DFT results

- Ge2Y2Te5 [P-3m1]: MACE-MPA-0 (machine-learned potential) (remark: doubtful: it includes the strain energy of another functional's geometry) formation energy -0.79 eV atom⁻¹
- GeSi2 [I-4m2]: GGA-PBEsol formation energy 0.02 eV atom⁻¹
- Zn2CrMnF10 [P21/c]: PBE+U formation energy -2.75 eV atom⁻¹
- ordered Cd0.5Zn0.5S [P3m1]: PET-OMat-S+D3(BJ) (machine-learned potential) formation energy -0.75 eV atom⁻¹
- Mg2SO [P4/mmm]: SevenNet-0 (machine-learned potential) formation energy -1.70 eV atom⁻¹
- PtBi2 [P-3m1]: GGA-PBE formation energy -0.20 eV atom⁻¹
- Mo2Co3Ni3 [Pmmm]: PET-OMat-S (machine-learned potential) formation energy 0.02 eV atom⁻¹
- Sr2TiMoO6 [I4/m]: GGA-PBE formation energy -2.79 eV atom⁻¹